| crystal | system | method | remark | total binding energy with respect to 2 isolated Cl atoms (positive = stable), with the charge state held at +2 [eV] | energy required to remove 2 Cl as free atoms, with EF at the VBM of amorphous InGaZnO4 [eV] | −ΔE for the capture of 2 free Cl atoms, EF at midgap of a-InGaZnO4 [eV] | binding energy against dissociation into 2 free Cl atoms (positive = bound), at EF = EC of amorphous InGaZnO4 [eV] |
|---|---|---|---|---|---|---|---|
| defect complex V_O + 2 Cl near the heterointerface of an amorphous Al2O3 film on amorphous InGaZnO4 | a-InGaZnO4 side of interface 1, d = 0.2 Å | r²SCAN | one site in one model; a lower structure may be missing; not checked against measurements | 2.33 | 2.33 | 2.83 | 4.34 |